Calculated properties

formula & symmetry & case & method & longest distance from Tl to its first shell of neighbours [Å] & strain normal to the (010) plane [%] \\
\hline
LiTlCl2 & Cmcm & +3% biaxial strain in the (010) plane & r2SCAN & 3.274 & -3.241 \\